| Formula | Symmetry | System | Functional | Remark | Result |
|---|---|---|---|---|---|
| Hdmap adsorbed on Al-terminated θ-CuAl2(001) | - | Hdmap: 1-dimethylamino-2-propanol | detailed balance with unit sticking on r²SCAN+rVV10//rev-vdW-DF2 | the same calculation in rev-vdW-DF2 missed its lab check on binding energies | log10 of the desorption rate constant in s⁻¹ (200 °C) 4.5; log10 of the desorption rate constant in s⁻¹ (300 °C) 6.9; log10 of the desorption rate constant in s⁻¹ (400 °C) 8.6 |
| amorphous SiO2 between TiN(001) electrodes with 1.7 more O per nm² | - | O atom (bonded to 2 Si at 1.64 to 1.67 Å with an angle of 94°; 4.2 Å into the amorphous SiO2 from the electrode's outer plane) in a stack | PBEsol ΔSCF on r²SCAN geometries | atoms' shifts narrowly missed their lab check; one small model of the interface; the shift's zero is unsure by a few tenths of an eV | core-level O 1s binding-energy shift (relative to the mean line 3 to 5.5 Å from the metal in the amorphous SiO2) -0.21 eV; initial-state part of the O 1s shift (relative to the mean line 3 to 5.5 Å from the metal in the amorphous SiO2) -0.12 eV; final-state (screening) part of the O 1s shift (relative to the mean line 3 to 5.5 Å from the metal in the amorphous SiO2) -0.09 eV |
| CaAu$_2$Ge$_2$ | I4/mmm | r2SCAN-relaxed structure | r²SCAN + spin-orbit coupling | - | product ρλ of resistivity and mean free path (constant mean free path, along a) 17.3 ×10⁻¹⁶ Ω m²; product ρλ of resistivity and mean free path (constant mean free path, along c) 11.3 ×10⁻¹⁶ Ω m²; product ρλ of resistivity and mean free path (constant mean free path, from the conductivity's mean over directions) 14.7 ×10⁻¹⁶ Ω m² |
| gaseous ZnCl(NH2) | - | name: amidochlorozinc | r²SCAN-D4//ωB97X-D3(BJ) | not checked against measurements | vertical ionization energy 9.50 eV; adiabatic ionization energy 9.23 eV; adiabatic electron affinity 0.52 eV; anion vertical detachment energy 1.72 eV |
| aqueous Si-O scission with NH$_3$ as the etching species (Si(OH)F$_2$-OSiH$_3$ cluster for SiO$_2$) | - | with 3 extra explicit water molecules and 1 M etchant, via an associative route | PBE0-D3(BJ)/SMD//B3LYP-D4 | this method missed its lab check | Gibbs energy of the reactant complex relative to the separated reactants (25 °C) -10.5 kJ/mol; Gibbs energy of the first transition state relative to the separated reactants (Si-N forms, 25 °C) 34.6 kJ/mol; Gibbs energy of the first intermediate relative to the separated reactants (adduct, 25 °C) 6.7 kJ/mol; Gibbs energy of the second transition state relative to the separated reactants (Si-O forms, 25 °C) 44.8 kJ/mol; Gibbs energy of the second intermediate relative to the separated reactants (adduct, 25 °C) 28.3 kJ/mol; Gibbs energy of the third transition state relative to the separated reactants (3 H transfers, 25 °C) 55.9 kJ/mol |
| bare Cu(100) substrate | - | ordered monolayer of the carboxylic acid C7H6O2 (R-COOH → RCOO* + ½ H2, R = phenyl), 5.26 × 10¹⁴ molecules/cm², 2 per cell | rev-vdW-DF2 | this kind of calculation missed its lab check; such changes were mostly too negative | change in work function on coating -1.28 eV |
| K at the fcc Au Σ5 (310)[001] symmetric tilt GB | - | solute coverage of one atom per 0.54 nm² | DFT-PBEsol | the same calculation in r2SCAN missed its lab check | segregation energy from a substitutional site in bulk Au (negative if bound) (most stable site) -1.37 eV |
| the gas-phase dissociative ionization e⁻ + AlOBr → AlO + Br⁺ + 2 e⁻ | - | - | B2GP-PLYP-D3(BJ)//ωB97X-D3(BJ) | not checked against measurements | thermochemical threshold energy at 0 K 15.54 eV |
| the aqueous cleavage of the Si-N bond of Si(NHSiH3)3-NH2 (a cluster model of silicon nitride) by HF with H3O⁺ | - | 3 further explicit waters, etchant at 1 mol/L, its parts already together, associative path | ωB97M-V/SMD//B3LYP-D4 | this method missed its lab check | electronic energy of the product complex relative to the separated reactants -177.9 kJ/mol |
| hydroxylated monoclinic ZrO2(-111), with 4.5 bridging OH per nm², carrying the product of O-H* + RuCp2 → O-Ru(C5H5)* + CpH | - | reaction Ru(C5H5)* + H2 → RuH(C5H5)* + H* (with that H on an atom that held the fragment), 1.33 nm² surface unit cell, gas-phase pressure of 10 Pa | transition-state theory on optB88-vdW//r²SCAN+rVV10 | not checked against measurements; a lower path may exist; the precursor's own reaction is doubtful | Arrhenius activation energy of the reaction from the adsorbed state (250 °C) 0.91 eV; log10 of the rate constant of the reaction from the adsorbed state in s⁻¹ (250 °C) 2.5; log10 of the reverse rate constant in s⁻¹ (250 °C) 1.7; log10 of the forward rate per site in s⁻¹, ignoring the reverse reaction (250 °C) -6.1 |
| the gas-phase dissociative ionization e⁻ + iPrNH2 → (CH3)2CNH2 + H⁺ + 2 e⁻ | - | parent molecule: isopropylamine | B2GP-PLYP-D3(BJ)//ωB97X-D3(BJ) | this method's mean absolute error is over its lab check's limit | thermochemical threshold energy at 0 K 17.30 eV |
| reaction RhOI(g) + e⁻ → RhO⁺(g) + I(g) + 2e⁻ | - | - | r²SCAN-D4//ωB97X-D3(BJ) | not checked against measurements | thermochemical threshold energy at 0 K 11.36 eV |
| decomposition of adsorbed AlH(CH$_3$)I to adsorbed AlHI and adsorbed CH$_3$ on Al/Sc-terminated Al$_3$Sc(111) | - | - | optB88-vdW//rev-vdW-DF2 | this method puts whole depositions too far uphill | reaction energy (each species adsorbed separately) 0.19 eV |
| CH$_3$I* -> CH$_3$* + I* on IrSi(011) with Si termination, in the b < a < c setting | - | - | rev-vdW-DF2 | not checked against measurements | reaction energy (each species adsorbed separately) -1.69 eV |
| ionization of the monoanion [WO$_2$(C$_3$H$_2$O$_4$)(OH)(H$_2$O)]⁻ to the dianion [WO$_2$(C$_3$H$_2$O$_4$)(OH)$_2$]²⁻ and H⁺ in aqueous media | - | ligand, in any protonation state: malonate | DLPNO-CCSD(T)/CBS//B3LYP-D4 plus ωB97M-V/SMD solvation with no outer waters and a literature proton hydration energy | the same calculation in ωB97M-V/SMD missed its lab check; the method's mean absolute error on like measurements is 4.4 log units | pKa at 25 °C 7.1 |
| a-InGaZnO$_4$ (low density, 5.53 g/cc) | - | Zn atom (bonded to 4 O; to 5 O without the defect; 3.63 Å from the defect) at an O vacancy holding one H (charge +1; as H on metal; the missing O was bonded to 2 In and 1 Ga; nearest metals In at 2.0 Å, In at 2.2 Å, Ga at 2.9 Å, Ga at 3.1 Å and Zn at 3.2 Å) | DFT-r2SCAN | not checked against measurements; a learned potential made the glass; without the cell's charged background, about 0.2 eV higher per unit of positive charge; with the core hole its sign may differ | initial-state Zn 1s binding-energy shift (relative to its element's mean in the defect-free film) 0.21 eV; initial-state Zn 1s binding-energy shift (relative to the same atom without the defect) 0.27 eV |
| polar Pca2₁ ZrO$_2$ with cation-site Gd and anion-site F fractions of 6.25% and 3.12% respectively | - | σ = 0, single SQS configuration, Zr$_{30}$Gd$_2$O$_{62}$F$_2$ | r²SCAN+rVV10 | not checked against measurements | Hill bulk modulus 206 GPa; Hill shear modulus 103 GPa |
| anatase-phase TiO$_2$/ZrO$_2$ superlattice with (100) interfaces | - | 2 and 1 cation planes in turn, stress-free, space group C2/m, the ideal anatase cell's axes | r²SCAN+rVV10 | this method missed its lab check | soft-mode frequency along a 158 cm-1; soft-mode frequency along b 59 cm-1; soft-mode frequency along c 290 cm-1; soft-mode share of the ionic permittivity along a 0.22; soft-mode share of the ionic permittivity along b 0.24; soft-mode share of the ionic permittivity along c 0.69 |
| NH$_2$/NH-terminated amorphous Si$_3$N$_4$ (4.3 NH$_2$/nm², 4.3 NH/nm²) | - | reaction N-H* + Ti(NMe2)4 → N-Ti(NMe2)3* + HNMe2 (Ti(NMe2)4 = tetrakis(dimethylamido)titanium) at a full inhibitor layer of acetic acid (bound by AcOH + NH2* → C2H3O2* + NH3; 4.3 per nm²), less one molecule per cell,, in-plane cell area 1.16 nm² | rev-vdW-DF2//r²SCAN+rVV10 | not checked against measurements; from a constrained structure, not a true saddle; its edge-sharing tetrahedra may be unusually reactive; one patch of a glass that a learned potential made; the slab has a lower form | transition-state energy (relative to the separated reactants) 0.28 eV; activation barrier (from the adsorbed state) 0.98 eV; shift of the transition-state energy by the inhibitor (inhibited less uninhibited surface, each at its best site) 0.55 eV |
| dicobalt hexacarbonyl tert-butylacetylene adsorbed on W(110), with half a layer of O in threefold hollows (2×1) | - | molecular adsorption, coverage 0.59 nm⁻² | r²SCAN+rVV10 | a bond of the surface opens | shortest bond from adsorbate Co to surface W 2.65 Å; shortest bond from adsorbate C to surface W 2.11 Å; shortest bond from adsorbate O to surface W 2.15 Å; largest change in C-O bond length on adsorption 0.126 Å; largest change in Co-C bond length on adsorption 0.094 Å; largest change in Co-Co bond length on adsorption 0.072 Å |
| gas-phase dissociative ionization e⁻ + Rh(MeCp)(C2H4) → Rh(C2H4) + MeCp⁺ + 2 e⁻ | - | - | PBE0-D3(BJ)//ωB97X-D3(BJ) | not checked against measurements; a ground state's spin is unsure | thermochemical threshold energy at 0 K 11.04 eV |
| second transition state in the aqueous cleavage of the Ge-O bond of Ge(OH)3-OSi(OH)3 (a cluster model of SiGe's oxide) by HF2⁻ | - | 3 further explicit waters, etchant at 1 mol/L, associative path; at this point: Ge-O breaks and H transfer | ωB97M-V/SMD//B3LYP-D4 | - | Ge-O Wiberg bond order (bond to the leaving group) 0.33; intrinsic atomic orbital charge on the central Ge 1.77 e; intrinsic atomic orbital charge on the leaving O -0.91 e |
| non-crystalline In–Ga–Zn oxide with [In]:[Ga]:[Zn] = 1:1:4 | - | Zn atom (bonded to 4 O; 3.94 Å from the defect) at interstitial H (charge -1; as a hydroxyl; nearest metals Zn at 2.5 Å, Zn at 2.6 Å, In at 2.7 Å, In at 2.8 Å and Zn at 2.9 Å) | DFT-r2SCAN | such values missed their lab check; a learned potential made the glass; it may ionize in a larger cell; metals trap two of the electrons, and in HSE06 such forms are almost never as stable as charge +1 | quadrupole coupling C_Q of ⁶⁷Zn -24.3 MHz; field-gradient asymmetry η 0.39 |
| Ga$_2$O$_3$ in the amorphous phase | - | Ga atom (neighbours O at 1.82, 1.86, 1.92, 1.99 and 2.21 Å; nearest metal Ga at 3.09 Å; 4.5 Å from the defect) at an O vacancy (charge +1; the missing O was bonded to 3 Ga; nearest metals Ga at 1.8 Å, Ga at 1.8 Å, Ga at 2.8 Å, Ga at 3.1 Å and Ga at 3.6 Å) | DFT-r2SCAN | a learned potential made the glass; this form is never the stable one in HSE06 | net s spin on the atom (in its PAW sphere) 0.004 electrons; net p spin on the atom (in its PAW sphere) 0.003 electrons; net d spin on the atom (in its PAW sphere) 0.001 electrons |